Computed values

| formula | functional | remark | electron barrier from the lower sheet into the upper [eV] |
|---|---|---|---|
| In2Se3-oct on HfS3 | r2SCAN+rVV10 with HSE06 band edges | - | -0.737 |
| In2Se3-tet on PtSeTe | r2SCAN+rVV10 with HSE06 band edges | - | -0.267 |
| 1L-HfNI/1L-In2Se3-tet | r2SCAN+rVV10 with HSE06 band edges | - | 0.110 |
| Cu2WS4 on PbFI | r2SCAN+rVV10 with HSE06 band edges | - | 0.288 |
| 1L-MoₓW₁₋ₓTe₂ (x = 0.25)/1L-ZrS₂ | r2SCAN+rVV10 with HSE06 band edges | unreliable, as it has next to no gap | 1.177 |
| 1L-In2Se3-tet/1L-PtSTe | r2SCAN+rVV10 with HSE06 band edges | - | -0.223 |
| 1L-MoSeTe/1L-MoTeS | r2SCAN+rVV10 with HSE06 band edges | unreliable, as it has next to no gap | 1.194 |
| 1L-MoSeS/1L-BiOBr | r2SCAN+rVV10 with HSE06 band edges | - | 0.484 |
| WSTe on Mo0.5W0.5S2 | r2SCAN+rVV10 with HSE06 band edges | - | 0.988 |
| MgAl2S4 on WS2 | r2SCAN+rVV10 with HSE06 band edges | - | 0.864 |
| 1L-MoSi₂N₄/1L-PtSe₂ | r2SCAN+rVV10 with HSE06 band edges | - | 0.503 |
| 1L-CdI₂/1L-GaSe | r2SCAN+rVV10 with HSE06 band edges | - | -0.197 |
| PtS2 on Mo0.5W0.5Te2 | r2SCAN+rVV10 with HSE06 band edges | - | -0.535 |
| 1L-MoSeTe/1L-ZrS₂ | r2SCAN+rVV10 with HSE06 band edges | unreliable, as it has next to no gap | 1.217 |
| 1L-SnS/1L-ZrSe₂ | r2SCAN+rVV10 with HSE06 band edges | unreliable, as it has next to no gap | 1.548 |
| 1L-PtSSe/1L-MoSe₂ | r2SCAN+rVV10 with HSE06 band edges | - | -0.038 |